Computed values

* gas-phase ligand-exchange TS for TaF5 + SiH(CH3)3 → TaHF4 + SiF(CH3)3, singlet path: ωB97X-D3(BJ) Ta-F distance (breaking bond) 2.03 Å, Ta-F Mayer bond order (breaking bond) 0.55, Si-H distance (breaking bond) 1.77 Å, Si-H Mayer bond order (breaking bond) 0.37, Ta-H distance (forming bond) 1.86 Å, Ta-H Mayer bond order (forming bond) 0.56